| Crystal | Symmetry | Case | Functional | Remark | ΔEf [eV per atom] | observed |
|---|---|---|---|---|---|---|
| Hf3ZrN4 (hafnium zirconium nitride) | Cmmm | - | DFT (PBEsol) | - | -2.0 | - |
| Eu2AgGe3 (europium silver germanide) | Fddd | - | PBE+U | - | -0.5 | - |
| HfNbO4 | Pmmn | - | r2SCAN meta-GGA | - | -3.1 | - |
| WMo3O12 (tungsten molybdenum oxide) | Pm | - | DFT (PBEsol) | doubtful: it includes the strain energy of another functional's geometry | -2.0 | - |
| Ti3VC2N2 | Cm | - | PET-MAD-S 1.6 (machine-learned potential) | - | -1.4 | - |
| In2GaN3 (indium gallium nitride) | Imm2 | - | r2SCAN meta-GGA | - | -0.2 | - |
| VNbCN | R3m | - | DFT-LDA | - | -1.1 | - |
| TaVSe5 (tantalum vanadium selenide) | Pm | - | DFT (PBEsol) | doubtful: it includes the strain energy of another functional's geometry | -0.3 | - |
| Fe2Rh8As3P2 | R-3m | - | DFT (PBE) | - | -0.4 | - |
| LaScB2S6 | R-3 | - | SCAN | doubtful: it includes the strain energy of another functional's geometry | -1.4 | - |
| SnGe3Se2Te2 | Pm | - | rev-vdW-DF2 | - | -0.2 | - |
| Ag3Cu3SnGe (silver copper tin germanide) | Pmm2 | - | PET-OMat-S (machine-learned potential) | - | 0.1 | - |
| MnN (manganese nitride) | Fm-3m | - | DFT (PBE) | doubtful: it includes the strain energy of another functional's geometry | -0.3 | - |
| Sn2SiGeO8 | Imm2 | - | DFT-LDA | doubtful: it includes the strain energy of another functional's geometry | -2.3 | - |
| GaAl2N3 (gallium aluminum nitride) | P3m1 | P3m1-type order, 33% pairs of dissimilar atoms | DFT (PBEsol) | - | -1.2 | - |
| In2TaNbP4I4 | - | 2D sheet | r2SCAN meta-GGA | doubtful: it includes the strain energy of another functional's geometry | -0.3 | - |
| Sn2CGe | P3m1 | - | DFT (PBEsol) | - | 0.7 | - |
| B1 PbTe | - | - | WC | - | -0.4 | formation enthalpy = -68 kJ/mol (cubic) |
| K5Sr2P3 | Fmmm | - | DFT-LDA | - | -0.6 | - |
| CsYZn8 | C2/m | - | PET-OMat-S (machine-learned potential) | - | -0.1 | - |
| HfZr3Se8 (hafnium zirconium selenide) | Cmmm | - | r2SCAN meta-GGA | - | -1.2 | - |
| TiZr3O8 | Pmm2 | - | DFT (PBEsol) | doubtful: it includes the strain energy of another functional's geometry | -3.4 | - |
| intermetallic CuPtNiAl3 | Amm2 | - | DFT (PBEsol) | - | -0.6 | - |
| GaAlN2 (gallium aluminum nitride) | P3m1 | - | DFT (PBEsol) | - | -1.1 | - |